DFT results

Zn2OS (P2_1) by r2SCAN+rVV10 -> density 4.83 g/cm³, energy above competing phases 54 meV/atom, cohesive energy 3.59 eV/atom
YBaGe2 (P2_1/c) by r2SCAN meta-GGA -> volume 28 Å³/atom
TiLaAs2 (Pbcm) by PET-OMat, harmonic, on a structure that the potential relaxed and DFT didn't -> lowest optical phonon at Γ (negative if imaginary) by a learned potential 14 cm⁻¹, highest phonon at Γ without the LO shift by a learned potential 296 cm⁻¹, lowest phonon among the waves that double the cell (negative if imaginary) by a learned potential 7 cm⁻¹, most imaginary phonon (negative, or 0 if there is none) by a learned potential 0 cm⁻¹, top of the phonon spectrum by a learned potential 296 cm⁻¹, mean phonon frequency by a learned potential 149 cm⁻¹
Pd2FeMn (P4/mmm), double counting: fixed, bands: pbesol, kelvin: 600 by PBEsol+DMFT at 600 K with a fixed double counting, paramagnetic -> paramagnet's gap by DMFT 0.0 eV, paramagnet's largest lasting local moment along one axis by DMFT 3.92 μB, largest instantaneous local moment along one axis by DMFT 4.02 μB
Ir2Zn3Sn5 (P-3m1) by r2SCAN meta-GGA -> density 8.70 g/cm³, energy above competing phases 52 meV/atom, cohesive energy 3.65 eV/atom, states at Fermi level 0.32 per eV per atom
Co2Sb2O5 (I4_1/a) by r2SCAN+U+rVV10 -> formation energy -1.3 eV/atom
GaInSe3 (R3m) by r2SCAN+rVV10 -> calculated least direct gap 0.83 eV
MnTi2GeO6 (R3) by r2SCAN+U -> largest atomic moment 4.20 μB, magnetisation 0.00 T, lead of parallel spins over the best other order -1 meV per magnetic atom
Al3CdPtIrLi2 (Pmm2) by r2SCAN+rVV10 -> formation energy -0.7 eV/atom
VTiSb (Pnma) by r2SCAN meta-GGA -> formation energy -0.4 eV/atom
BaIr5B3 (C2) by r2SCAN meta-GGA -> formation energy -0.4 eV/atom
Cu6SrO8 (Fm-3m) by r2SCAN meta-GGA -> spin polarisation of a current along its best direction 0.00 %, largest altermagnetic splitting 0.00 eV, mean altermagnetic splitting 0.000 eV, lead of the best altermagnetic order over the best other -2.2 meV per magnetic atom
Fr4Sr3CaBi4 (P-42m) by HSE06 with spin-orbit coupling -> calculated band gap 0.7 eV
Ti3HfO5 (C2/m) by r2SCAN+U -> formation energy -2.9 eV/atom
ZnHf3C2 (P6_3/mmc) by r2SCAN meta-GGA -> shear modulus 102 GPa, Young's modulus 252 GPa
RuFeLaSrO6 (P2_1) by a test of r2SCAN's magnetic order (no splitting calculated) -> mean altermagnetic splitting in HSE06 0.000 eV
sodium tetrahydroborate (P4_2/nmc) by HSE06 hybrid DFT -> calculated least direct gap 7.67 eV
Pb2Au2La (P4/nmm) by r2SCAN meta-GGA -> magnetic moment 0.0 μB/atom
MnGa (Pmma), (011) surface by r2SCAN meta-GGA -> work function 4.5 eV
VFe3N4 (P-43m) by DFT (PBEsol) -> bulk modulus 282 GPa
K3BN2 (P6_3/mmc), spin polarization neglected by r2SCAN meta-GGA -> calculated band gap 2.0 eV
FeCrZr (Cmcm) by r2SCAN meta-GGA -> formation energy 0.0 eV/atom
Rh2FeTi (Fm-3m) by r2SCAN meta-GGA -> magnetic moment 1.1 μB/atom
NbTeF2 (C2/m) by r2SCAN+rVV10 -> density 5.77 g/cm³, energy above competing phases 118 meV/atom, cohesive energy 4.89 eV/atom
CoLaC (P4/mmm) by r2SCAN meta-GGA -> volume 18 Å³/atom
TaGa2O5 (Pca2_1) by r2SCAN meta-GGA -> formation energy -2.4 eV/atom
Fe2Nb (Fd-3m), (311) surface by r2SCAN+rVV10 -> work function 4.3 eV
Sr7Tc8O24 (P-4m2) by r2SCAN meta-GGA -> magnetic moment 0.0 μB/atom
Mg2Si2AsP3 (C2), (101) surface by r2SCAN meta-GGA -> surface energy 0.9 J/m2
SbAsTe3 (C2/m) by r2SCAN+rVV10 -> formation energy -0.1 eV/atom
Zn3Be4CuP5 (Imm2) by r2SCAN meta-GGA -> magnetic moment 0.0 μB/atom
MoThHgSe6 (P1) by r2SCAN+rVV10 -> calculated band gap 0.6 eV